Simulation summary

gamma′-Ni3Al in Pm-3m by r2SCAN => formation energy from the elements -0.43 eV per atom; vs measured: formation enthalpy -150.8 kJ/mol, or -0.3907 eV/atom (298 K)